Computed values

## Li4CaSn4Te7 (P3m1)
an independent-particle absorption spectrum (r2SCAN+rVV10, shifted to HSE06's gap) results
Δn at 589 nm: 1.182
index of refraction at 589 nm: 5.10
computed absorption onset relative to the band gap: 0.19 eV

## In3PO4 (P63)
an independent-particle absorption spectrum (r2SCAN+rVV10, shifted to HSE06's gap) results
Δn at 589 nm: 0.834
index of refraction at 589 nm: 3.15
computed absorption onset relative to the band gap: 1.01 eV

## Nb2AlScN4 (P-3m1)
an independent-particle absorption spectrum (r2SCAN+rVV10, shifted to HSE06's gap) results
Δn at 589 nm: 0.609
index of refraction at 589 nm: 4.52
computed absorption onset relative to the band gap: 0.09 eV

## alpha-SnO
an independent-particle absorption spectrum (r2SCAN, shifted to HSE06's gap) results
Δn at 589 nm: 0.284
index of refraction at 589 nm: 2.85
computed absorption onset relative to the band gap: 2.11 eV
observed: refractive index 2.78 (at 589 nm)

## CdAs2O6 (P-31m)
an independent-particle absorption spectrum (r2SCAN, shifted to HSE06's gap) results
Δn at 589 nm: 0.052
index of refraction at 589 nm: 1.92
computed absorption onset relative to the band gap: 0.50 eV

## YKTe2 (R-3m)
an independent-particle absorption spectrum (r2SCAN+rVV10, shifted to HSE06's gap) results
Δn at 589 nm: 0.261
index of refraction at 589 nm: 2.71
computed absorption onset relative to the band gap: 1.05 eV

## KSr2Ca2Ta3S12 (I-42d)
an independent-particle absorption spectrum (r2SCAN, shifted to HSE06's gap) results
Δn at 589 nm: 0.051
index of refraction at 589 nm: 2.29
computed absorption onset relative to the band gap: 0.05 eV

## NaTaN2 (R-3m)
an independent-particle absorption spectrum (r2SCAN+rVV10, shifted to HSE06's gap) results
Δn at 589 nm: 0.761
index of refraction at 589 nm: 2.97
computed absorption onset relative to the band gap: 0.69 eV